First-principles data

Calculations on a Si dangling bond (backed by two Si and one Ge, a model of the Pb1 centre) near the interface of SiO2/Si0.75Ge0.25(001) strained to Si (1.0 Å into the Si0.75Ge0.25 from interface 1, total charge 0, reaction: Si• + H2S → Si-SH + H) with r2SCAN+rVV10 (remark: one path at one site in one model; an end point may not be fully relaxed; the end is hardly a minimum; not checked against measurements) yield an energy of the final state relative to the neutral dangling bond alone and H2S in the gas of 1.42 eV.